Computed values

| formula | space group | case | theory | remark | result |
|---|---|---|---|---|---|
| manganese sulfate | #63 | (110) slab, outermost layer O, subsurface S and 2 O, from the bulk band edges | r2SCAN+U | - | conduction band minimum below the vacuum level 4.48 eV |
| ZnTi6N4 | #63 | (130) slab, outermost layer half a plane of Zn, subsurface 3 Ti | r²SCAN | - | surface formation energy 1.75 J/m2 |
| beta′-arsenic telluride | - | (001) slab, outermost layer 8 Te, subsurface As | r2SCAN+rVV10 | - | surface formation energy 0.17 J/m2 |
| rhombohedral lanthanum oxyfluoride | #166 | N substitutional on O (NO) | HSE06 | - | (2+/3+) triple donor level above the valence band 1.21 eV; (2+/3+) triple donor level below the conduction band 4.64 eV; acceptor ionization energy (−/0) 2.17 eV; (−/0) acceptor level below the conduction band 3.68 eV |
| ordered Zr0.75Ti0.25O2 | #121 | O vacancy defect (VO), Wyckoff position 8i (0.21, 0.21, 0.16), at the chemical potential limit that most favours the defect | r2SCAN with HSE06 band edges | further charges may be stable | energy of formation for net charge +2 with the electron chemical potential at the VBM -5.97 eV; energy of formation for net charge +1 with the electron chemical potential at the VBM -1.92 eV; energy of formation for net charge 0 with the electron chemical potential at the VBM 2.11 eV |
| ordered AuIn0.5Al0.5Te2 | #82 | (102) slab, outermost layer Au2InAlTe3, subsurface Te, from the bulk band edges | HSE06 | - | ionisation energy 5.26 eV |
| ZrSnTe | #129 | - | r²SCAN | - | enthalpy of formation -0.78 eV atom⁻¹ |
| PbBi2Te4 | #166 | - | HSE06 | - | calculated band gap of the monolayer 1.46 eV |
| NdScSb | #139 | (101) slab, outermost layer half a plane of Nd, subsurface Sb | r2SCAN+rVV10 | - | WF 3.38 eV |
| Mo0.25Rh0.75O2 | P42/mnm | random alloy | r2SCAN+U | - | mixing enthalpy -24.0 meV atom⁻¹; ΔH_mix/[x(1 − x)] -0.384 eV per shared site; net spin magnetic moment per atom 0.21 μB/atom; ρ_calc 6.93 g/cc; excess volume relative to Vegard's law -0.4 % |
| AgCuZnSiTe4 | #82 | (101) slab, outermost layer half a plane of Zn, subsurface Te, from the bulk band edges | r2SCAN+rVV10 | - | ionisation energy 4.98 eV |
| Ba2ZnTeO6 | #166 | - | r²SCAN | - | atomic volume 14.1 Å³/atom |
| FeB-type MnB | Pnma | (100) surface, ending in Mn over B | r²SCAN | - | surface formation energy 3.16 J/m2 |
| wurtzite zinc oxide | #186 | zinc–oxygen divacancy (VZn–VO) | PBE0 | at or just beyond a band edge in HSE06 | (2−/0) transition level above the valence band 2.97 eV; (2−/0) transition level below the conduction band 0.24 eV |
| Cu3TaTe3Se | #160 | (10-11) slab, outermost layer half a plane of Cu, subsurface Te, from the bulk band edges | r2SCAN+rVV10 | - | ionisation energy 4.51 eV |
| Ba2SnTe2Se2 | #11 | (001) slab, outermost layer Ba, subsurface Te, from the bulk band edges | r2SCAN+rVV10 | - | conduction band minimum below the vacuum level 2.65 eV |
| MnGaGe | #129 | Ta in dilute solid solution | r²SCAN | it replaces Mn | ΔH_sol at saturation 0.11 eV; relaxation volume ΔV_rel 5.4 Å³ per solute atom; μ_solute 0.2 μB |
| AgF | P63/mmc | (0001) surface, ending in half a plane of F over Ag | r²SCAN | - | filled surface-state position with respect to the VB maximum 0.17 eV; half the trace of the surface stress tensor (tensile positive) 0.0 N/m |
| pyroxmangite (MnSiO3) | P-1 | (100) surface, ending in O (out of MnO3) over Mn (out of MnO), O (out of MnO), MnO2 (out of MnO3) and Si, from the bulk band edges | HSE06 | - | conduction band minimum below the vacuum level 2.57 eV |
| SrBi2Nb2O9 | Cmc21 | Bi on Nb's site | r2SCAN with HSE06 band edges | - | PL FWHM (300 K, hole capture, initial charge -2) 0.58 eV |
| hexagonal lanthanum hydroxide | - | (10-11) slab, outermost layer half a plane of H, subsurface O, half a plane of H and O | r²SCAN | - | half the trace of the surface stress tensor (tensile positive) 0.9 N/m |
| K2Zr(BO3)2 | #166 | B vacancy defect (VB), growth conditions most conducive to defect formation | r2SCAN with HSE06 band edges | - | midgap formation energy 2.98 eV |
| Co3V2O8 | Cmc21 | (110) surface, ending in O over half a plane of O and CoVO, from the bulk band edges | HSE06 | - | ionisation energy 8.01 eV |
| Nb5Se4 | I4/m | dilute Mn solute | r²SCAN | it replaces Nb | ΔH_sol at saturation 0.48 eV; relaxation volume ΔV_rel 0.6 Å³ per solute atom; μ_solute 3.8 μB |